Simulation summary

According to RPBE on rescaled rev-vdW-DF2 geometries, Pd-for-Ti substitution at one site 4.2 Å below the TiN(100) surface (remark: the same calculation in rev-vdW-DF2 missed its lab check on pure metals) has a substitution energy E_sub (Pd on the Ti site, elemental solid reference states) of 5.91 eV.
According to PBEsol ΔSCF on r2SCAN+rVV10 geometries, a C atom (in a molecule with no bond to the surface; bonded to 3 H and C; one of 2 alike) of intact adsorbed Hf(MeCp)2Me(OMe) on β-Si₃N₄ (0001) with surface densities of 6.0 nm⁻² for NH₂ and 6.0 nm⁻² for NH (coverage 0.67 per nm²) (remark: its lab check passed, but had no case like this) has a BE(C 1s) relative to E_vac of the surface prior to adsorption (single-line experimental calibration) of 289.13 eV.